DFT results

[DFT-r2SCAN] ScTaO4 (P21), (001) surface, 10.3 Å film: ionisation energy = 4.66 eV
[WC] Au6Cu5In, (001) film, about 13 Å thick ({110} on the underlying cubic axes), with Ag for the outermost Au: electron work function = 4.63 eV